With OFR2, we obtain for KRb4AuO2Te (P4/mmm) (remark: doubtful) a hole mass (harmonic mean over directions) of 1.966 m_e.
Calculations on LiTaCoGa (F-43m, no. 216) with r²SCAN yield a hole mass (harmonic mean over directions) of 0.492 m_e.
With N12, we obtain for RbGaSbH (P3m1) (remark: doubtful) a hole mass (harmonic mean over directions) of 0.098 m_e.
Calculations on BaSrCrO4 (P21/m) with HISS (remark: doubtful) yield a hole mass (harmonic mean over directions) of 7.596 m_e.
With WC, we obtain for Li2ZnSiS2Te2 (C2) a hole mass (harmonic mean over directions) of 1.092 m_e.
With DFT-LDA, we obtain for Sc3InGaN5 (Imm2) a hole mass (harmonic mean over directions) of 0.477 m_e.
With BLYP+D3(BJ), we obtain for B5P2AsSb2 (R3m) a hole mass (harmonic mean over directions) of 0.263 m_e.
With GGA-PBEsol, we obtain for MgZnS2 (Cm) a hole mass (harmonic mean over directions) of 0.505 m_e, a shear modulus (Hill average) of 24.20 GPa, a Young's modulus (Hill average) of 64.87 GPa, a Poisson's ratio (Hill average) of 0.340, a longitudinal speed of sound in a polycrystal of 5.710 km/s and a transverse speed of sound in a polycrystal of 2.810 km/s.
With GGA-PBEsol, we obtain for YGaCO (C2/m, no. 12) a hole mass (harmonic mean over directions) of 0.290 m_e.
Calculations on Sb2Te2O7 (C2/m, no. 12) with GGA-PBEsol (remark: doubtful: two programs disagree under PBEsol) yield a hole mass (harmonic mean over directions) of 1.775 m_e.
Calculations on Cs2ThH2S4 (P-1, no. 2) with r2SCAN+SOC yield a hole mass (harmonic mean over directions) of 1.153 m_e.
With PBEsol+D3, we obtain for SrSiO3 (R-3m, no. 166) a hole mass (harmonic mean over directions) of 1.354 m_e.
Calculations on KNaCu2Te2 (P-3m1) with DFT-LDA yield a hole mass (harmonic mean over directions) of 0.154 m_e.
Calculations on K2CdGeO4 (I-4, no. 82) with vdW-DF2 (remark: doubtful) yield a hole mass (harmonic mean over directions) of 5.005 m_e.
Calculations on ordered Al2Te2.5S0.5 (Cm, no. 8) with GGA-PBEsol yield a hole mass (harmonic mean over directions) of 0.336 m_e and an energy of mixing from Al2S3 and Al2Te3 in the I41md structure of -5.441 meV/atom.
With r2SCAN+D3(BJ), we obtain for an atomically thin sheet of ZrOTe (P4/nmm, no. 129) (1-layer) a hole mass (harmonic mean over directions) of 0.324 m_e.
With rev-vdW-DF2, we obtain for a sheet of Hf3S2Se2Te2 (C2) (1 layer) a hole mass (harmonic mean over directions) of 0.186 m_e.
With GGA-PBEsol, we obtain for ordered Pb2CdSe2.5Te0.5 (P-3m1, no. 164) (remark: doubtful: the gap is so narrow that the bands may be inverted) a hole mass (harmonic mean over directions) of 0.177 m_e.
With r²SCAN, we obtain for ordered Mg0.4Cd0.6Se0.1S0.3Te0.6 (C2, no. 5) a hole mass (harmonic mean over directions) of 0.401 m_e and an energy of mixing from Mg2Cd3Se2Te3 and Mg2Cd3S2Te3 in the I-4m2 structure of 0.510 meV/atom.
Calculations on HgGa2Se2 (C2/m, no. 12) with r²SCAN yield a hole mass (harmonic mean over directions) of 0.298 m_e.
Calculations on Y2CI2 (P-3m1, no. 164) with rVV10 yield a hole mass (harmonic mean over directions) of 0.454 m_e.
Calculations on ordered BaAl1.5Ga0.5O4 (P3, no. 143) with r²SCAN (remark: doubtful) yield a hole mass (harmonic mean over directions) of 2.509 m_e.
Calculations on ordered Al0.5Ga1.5Te5 (P1, no. 1) with DFT-LDA yield a hole mass (harmonic mean over directions) of 0.499 m_e.
With EV93, we obtain for Li3PSSe3 (Cm, no. 8) a hole mass (harmonic mean over directions) of 1.258 m_e.
Calculations on NaTaBr6 (C2/m) with rVV10 (remark: doubtful) yield a hole mass (harmonic mean over directions) of 1.499 m_e.
With rVV10, we obtain for an atomically thin sheet of Tl2ReBr6 (C2/m, no. 12) (layer count 2) (remark: not the ground state; doubtful) a hole mass (harmonic mean over directions) of 1.491 m_e.
Calculations on Tl2SeBr6 (I4/m) with DFT-LDA (remark: doubtful) yield a hole mass (harmonic mean over directions) of 1.633 m_e.
Calculations on RaFAt (P4/nmm, no. 129) with GGA-PBEsol (remark: doubtful) yield a hole mass (harmonic mean over directions) of 0.624 m_e.
Calculations on As3PSe6 (Cm, no. 8) with rev-vdW-DF2 (remark: doubtful) yield a hole mass (harmonic mean over directions) of 0.249 m_e.
With r²SCAN, we obtain for ordered SrCuInSe1.5S1.5 (Cm, no. 8) (remark: doubtful) a hole mass (harmonic mean over directions) of 1.237 m_e.
Calculations on Mg2Al2S3Te2 (P-3m1, no. 164) with rVV10 yield a hole mass (harmonic mean over directions) of 0.344 m_e, a shear modulus (Hill average) of 20.16 GPa, a Young's modulus (Hill average) of 51.22 GPa, an elastic constant C11 of 85.10 GPa and an elastic constant C12 of 30.31 GPa.
With OFR2, we obtain for K3Rb2AuO2Te (P-4m2) (remark: doubtful) a hole mass (harmonic mean over directions) of 1.946 m_e.